First-principles data

AlGa2InP4 (space group Pm, monoclinic), +1.5% (010) biaxial strain
functional: HSE06@PBE
theoretical electronic band gap: 1.65 eV